{"formula": "O-Si glass (33.3 at.% Si, balance O)", "xc": "r²SCAN+rVV10", "remark": "a learned potential made the glass", "density [g/cm³]": 2.26}
{"formula": "hafnium aluminum oxynitride glass (Al/(Hf+Al) = 0.32, N/(N+O) = 0.37)", "xc": "r²SCAN+rVV10", "remark": "a learned potential made the glass", "density [g/cm³]": 8.241, "Young's modulus [GPa]": 177.460, "mean coordination of the cations": 5.511, "mean bond length [Å]": 2.063, "formation energy [eV/atom]": -2.806}
{"formula": "Hf0.83Si0.1La0.07O1.97 glass", "xc": "r²SCAN+rVV10", "remark": "a learned potential made the glass", "density [g/cm³]": 8.407, "Young's modulus [GPa]": 130.567, "mean coordination of the cations": 6.095, "mean bond length [Å]": 2.102, "formation energy [eV/atom]": -3.650}
{"formula": "In0.36Zn0.35Ge0.29O1.47 glass", "xc": "r²SCAN+rVV10", "remark": "a learned potential made the glass", "density [g/cm³]": 5.807, "Young's modulus [GPa]": 97.678, "mean coordination of the cations": 4.904, "mean bond length [Å]": 2.016, "formation energy [eV/atom]": -1.723}
{"formula": "silicon zirconium boron oxynitride glass (Zr/(Si+Zr+B) = 0.15, B/(Si+Zr+B) = 0.08, N/(N+O) = 0.55)", "xc": "r²SCAN+rVV10", "remark": "a learned potential made the glass", "density [g/cm³]": 3.165, "Young's modulus [GPa]": 142.379, "mean coordination of the cations": 4.175, "mean bond length [Å]": 1.776, "formation energy [eV/atom]": -1.886}
{"formula": "amorphous Ti54Nb26Bi20 oxide", "xc": "r²SCAN+rVV10", "remark": "a learned potential made the glass", "density [g/cm³]": 5.20}
{"formula": "Sb0.52Te0.48 glass", "xc": "r²SCAN+rVV10", "remark": "a learned potential made the glass", "density [g/cm³]": 5.99}
{"formula": "amorphous Si52B24P17Zn7 oxide", "xc": "r²SCAN+rVV10", "remark": "a learned potential made the glass", "density [g/cm³]": 2.34}
{"formula": "amorphous Si86Ba14 oxynitride with 83% N", "xc": "r²SCAN+rVV10", "remark": "a learned potential made the glass", "density [g/cm³]": 3.404, "Young's modulus [GPa]": 157.442, "mean coordination of the cations": 4.496, "mean bond length [Å]": 2.015, "formation energy [eV/atom]": -1.410}
{"formula": "glassy Fe0.78Ta0.05B0.17", "xc": "DFT (r2SCAN)", "remark": "a learned potential made the glass", "density [g/cm³]": 8.173, "mean coordination": 12.33, "mean bond length [Å]": 2.515, "formation energy [eV/atom]": 0.046}
{"formula": "glassy Fe0.71W0.05B0.24", "xc": "DFT (r2SCAN)", "remark": "a learned potential made the glass", "density [g/cm³]": 8.13}
{"formula": "Ge0.28As0.27Te0.26S0.19 glass", "xc": "r²SCAN+rVV10", "remark": "a learned potential made the glass", "density [g/cm³]": 4.62}
{"formula": "Ga0.5Ge0.3W0.2O1.95 glass", "xc": "r²SCAN+rVV10", "remark": "a learned potential made the glass", "density [g/cm³]": 4.86}
{"formula": "Zn0.53Sn0.39Ga0.08O1.43 glass", "xc": "r²SCAN+rVV10", "remark": "a learned potential made the glass", "density [g/cm³]": 6.115, "Young's modulus [GPa]": 112.061, "mean coordination of the cations": 5.048, "mean bond length [Å]": 2.026, "formation energy [eV/atom]": -1.696}
{"formula": "glassy Fe0.57W0.13Co0.1P0.2", "xc": "DFT (r2SCAN)", "remark": "a learned potential made the glass", "density [g/cm³]": 9.24}
{"formula": "Ge0.25Si0.18Te0.39S0.18 glass", "xc": "r²SCAN+rVV10", "remark": "a learned potential made the glass", "density [g/cm³]": 4.198, "Young's modulus [GPa]": 20.457, "mean coordination": 2.853, "mean bond length [Å]": 2.511, "formation energy [eV/atom]": -0.117}